Computed values

With DFT (r2SCAN), we obtain for NaPt2S3 [P63mc, No. 186] an average net Bader charge per Na atom of 0.87 e, an average net Bader charge per Pt atom of 0.23 e and an average net Bader charge per S atom of -0.45 e.